Computed values

## TiAg2 in P6/mmm, (10-11) surface, 6.7 Å film
EAM (force field) results
remark: doubtful: the reference from which the result counts may be unsound
surface energy per unit area: 1.05 J/m²

## intermetallic CoAuSn4 in P4/mmm, (101)-oriented surface, 7.4 Å thick
HSE06 results
remark: doubtful: it includes the strain energy of another functional's geometry
surface energy per unit area: 0.52 J/m²

## ordered Mg0.25Cd0.5Zn0.25Se in P-42m
HSE06 results
calculated maximum gap around the Fermi energy: 2.101 eV
calculated energy of the lowest unoccupied state relative to the highest occupied state: 2.101 eV

## tantalum vanadium carbide (Ta2V2C3) in C2/m
PET-OMAD-S (machine-learned potential) results
frequency of the lowest Γ-point optical mode (negative values denote imaginary frequencies): 130.7 cm^-1

## Sc2SbTe in R3m
HSE06 results
calculated band gap E_g: 0.00 eV

## ordered ReSe0.5Te1.5 in P-1, neutral Re interstitial, 36-atom simulation cell
DD-RSH-CAM results
remark: doubtful: a hybrid seldom loses a moment, so this one has probably kept a false state from its start
calculated energy of the lowest unoccupied state relative to the highest occupied state: 0.000 eV
net spin magnetic moment per cell: 0.000 Bohr magnetons
largest on-site spin moment: 0.112 Bohr magnetons

## BaPbTa2O6 in Cmmm, S substituting for O (6-fold site), 1 in 18
r2SCAN results
ΔE_sub: 4.02 eV

## intermetallic Mn2FeCo in I4/mmm, (100)-oriented surface, 5.2 Å thick
r2SCAN results
electronic density of states near the Fermi level (within about 0.2 eV): 1.135 states/eV per atom
spin polarisation in the vicinity of the Fermi level: -53.69 %
largest on-site spin moment: 3.647 Bohr magnetons

## ordered Hf0.5Zr0.5Ni6Sb in I4/mmm
SevenNet-l3i5 (machine-learned potential) results
heat of formation: -0.33 eV per atom

## intermetallic Sr4Pd5Zn3 in P-6m2, neutral Ar at an interstitial site, 36-atom supercell, referenced to the pure elements
HSE06 results
remark: doubtful: it includes the strain energy of another functional's geometry
E_form: 2.93 eV

## Pd6CuAs in I4/mmm, (100) surface, 10.1 Å film
HSE06 results
work function: 5.03 eV

## intermetallic BaCaZn, thin (110)-oriented layer, ~11 Å thick, outermost Ba replaced by Sr
PBEsol results
calculated band gap E_g: 0.00 eV

## vanadium thallium fluoride (VTlF2), thin (11-20)-oriented layer, around 10 Å in thickness, indices relative to the ordered structure's axes, outermost Tl exchanged for Al
HSE06 results
calculated band gap E_g: 0.00 eV

## intermetallic Sr2Ag4ZnAl3 in P-4m2
r2SCAN results
electronic density of states near the Fermi level (within about 0.4 eV): 0.515 states/eV per atom

## Mg3Sn5O8 in P4mm
HSE06 results
calculated band gap E_g: 1.74 eV

## MnP-type FeAs in Pnma, (001) surface, 8.9 Å film
r2SCAN results
remark: not the ground state; doubtful: it includes the strain energy of another functional's geometry
surface energy per unit area: 1.00 J/m²

## intermetallic Ta2PdAl3 in P63/mmc, (10-10)-oriented surface, 8.9 Å thick
r2SCAN+SOC results
work function: 4.18 eV

## La5In3O in Fmmm
LDA results
electronic density of states near the Fermi level (within about 0.4 eV): 1.058 states/eV per atom

## intermetallic TiMo6 in Fmmm, (010)-oriented surface, 11.1 Å thick
EAM (force field) results
surface energy per unit area: 2.04 J/m²

## intermetallic Ag5In4 in P-1, (001)-oriented surface, 8.8 Å thick
LDA results
electronic density of states near the Fermi level (within about 0.2 eV): 0.422 states/eV per atom

## Ni6AgIn4Bi in Imm2, Co substituting for Ni (site 1 of 2), 1 in 18
r2SCAN+SOC results
electronic density of states near the Fermi level (within about 0.4 eV): 0.552 states/eV per atom

## cesium scandium cobalt bromide (Cs2ScCoBr6) in P-3m1, neutral Cs vacancy, 30-atom simulation cell
AM05 results
net spin magnetic moment per cell: 7 Bohr magnetons
largest on-site spin moment: 2.084 Bohr magnetons

## IrCuB in Fdd2
r2SCAN results
heat of formation: -0.21 eV per atom

## La2Ir3NiP4 in P-4m2
r2SCAN results
electronic density of states near the Fermi level (within about 0.4 eV): 0.526 states/eV per atom

## wolframite-type FeVO4 in P2/c, neutral O interstitial, 24-atom cell
PBE0 results
remark: not the ground state
calculated maximum gap around the Fermi energy: 3.200 eV
calculated energy of the lowest unoccupied state relative to the highest occupied state: 3.200 eV
net spin magnetic moment per cell: 20 Bohr magnetons
largest on-site spin moment: 4.083 Bohr magnetons
lab value: undoped FeVO4 (P-1): optical gap = 2.1 eV

## intermetallic Ag4Al3 in I4mm, Si on the Al site (site 1 of 3), sublattice concentration 1/15
mBEEF results
remark: doubtful
electronic density of states near the Fermi level (within about 0.4 eV): 0.317 states/eV per atom

## MgPd5Zn2 in I4/mmm
PET-OMAD-S (machine-learned potential) results
bulk modulus B: 146 GPa

## lithium barium phosphide (LiBaP) in P63/mmc, neutral F at an interstitial site, 24-atom simulation cell
r2SCAN results
remark: doubtful: the moment doesn't fit the electron count, so bands are partly filled on this k-mesh
net spin magnetic moment per cell: 0.778 Bohr magnetons
largest on-site spin moment: 0.200 Bohr magnetons

## intermetallic Ba2Sr2Zn, thin (001)-oriented layer, thickness t ≈ 13 Å (ordered-cell indices)
LDA results
work function: 2.76 eV

## indium gallium aluminum arsenide (In3Ga2AlAs6) in Pmm2, Si on the Ga site, sublattice concentration 1/4
LDA results
remark: doubtful
ΔE_sub: 1.13 eV

## inverse trirutile WV2O6, Cl on the O site (site 1 of 2), sublattice concentration 1/24
HSE06 results
net spin magnetic moment per cell: 17 Bohr magnetons
largest on-site spin moment: 1.970 Bohr magnetons

## rock-salt TiN in Fm-3m, Gd substituting for Ti, 1 in 16
PBEsol results
electronic density of states near the Fermi level (within about 0.4 eV): 0.389 states/eV per atom
spin polarisation in the vicinity of the Fermi level: -0.54 %
net spin magnetic moment per cell: 6.811 Bohr magnetons
largest on-site spin moment: 6.602 Bohr magnetons